DFT results

With r²SCAN, we obtain for the Nb-Cr-Al compound NbCr4Al7 (space group P4/mmm) a density of 4.53 g/cm³, an energy above competing phases of 100 meV/atom, a cohesive energy of 4.01 eV/atom and a states at Fermi level of 0.29 per eV per atom.
With r2SCAN+rVV10, we obtain for ZrSnW2N6 (space group P21/c) a density of 8.66 g/cm³, an energy above competing phases of 62 meV/atom and a cohesive energy of 6.20 eV/atom.